formula, system, theory, remark, oxygen-17 quadrupolar coupling C_Q [MHz], EFG asymmetry parameter η
non-crystalline InGaZnO4 formed by cooling at 270 kelvin per picosecond, "O atom (bonded to 1 In, 1 Ga and 2 Zn at 1.84 to 2.52 Å), pristine structure from quench run 5", r²SCAN, such values missed their lab check; a learned potential made the glass, -2.61, 0.58